wurtzite aluminum nitride, B-on-Al substitution, charge +1, spin 1/2, about Cs symmetry
functional: DD-PBE0 on HSE06 geometries
total spin-up minus spin-down population of the Al atoms: 0.01 electrons
total spin-up minus spin-down population of the B atoms: 0.00 electrons
total spin-up minus spin-down population of the N atoms: 0.99 electrons

alpha-alumina, In-on-Al substitution, charge +1, spin 1/2, about C1 symmetry
functional: PBEsol on HSE06 geometries
total spin-up minus spin-down population of the Al atoms: -0.01 electrons
total spin-up minus spin-down population of the In atoms: 0.01 electrons
total spin-up minus spin-down population of the O atoms: 1.00 electrons